First-principles data

DFT-r2SCAN predicts that As in place of Si at the coincidence phase boundary where Si-terminated NiSi2(111) meets Si-terminated 3C-SiC(111) (one solute atom per 1.13 nm², with SiC strained 2.9% and 2.9% to fit a 9:13 surface-cell match at 13.9° rotation) (remark: not checked against measurements; an idealized interface, with no sites tried inside the SiC; the conductor would break within itself first; includes a transfer of charge that parted faces wouldn't have) has an E_seg at the SiC fracture surface vs. a bulk NiSi2 substitutional site (negative = bound) of -2.28 eV.